{"formula": "theta-Al2O3", "sg": "C2/m", "case": "Si on Al's site next to a vacancy of Al, charge -2, C2h symmetry", "xc": "RPBE at r2SCAN's lattice", "interatomic distance d_Si–O from the defect Si, averaged over 2 adjacent O atoms [Å]": 1.760}